hexagonal niobium(III) nitride (NbN) [P6̄m2], Fe substituting for N (Fe_N), rich limits from the elemental reference phases or the onset of spontaneous vacancy formation, neglecting secondary compound phases by RPBE on r2SCAN geometries (remark: not checked against measurements) → dissolution energy of Fe from bulk Fe (Nb-rich) 5.66 eV, dissolution energy of Fe from bulk Fe (N-rich) 7.57 eV
Ti2AlN [P63/mmc], Sc on Ti's site by RPBE on r2SCAN geometries (remark: not checked against measurements) → Sc impurity formation energy, referenced to bulk Sc and bulk Ti 0.29 eV
hexagonal vanadium disilicide (VSi₂) [P6₂22], one N atom captured by the V monovacancy, N adjacent to 4 Si, relative to the defect-free crystal and gas-phase N₂, pure V as reservoir for the removed V by RPBE on rescaled r2SCAN geometries (remark: not checked against measurements) → heat of solution without zero-point correction 4.39 eV, dissolution energy with r2SCAN zero-point correction 4.40 eV
an extra Y atom in amorphous Ru46W28N26, relaxed from the largest voids, mean over sites by PBEsol on r2SCAN geometries (remark: not checked against measurements; a learned potential made the glass; the glass settled further at some sites; an estimate, as the glass settled further at some sites) → solution energy with bulk yttrium as the reference state -1.96 eV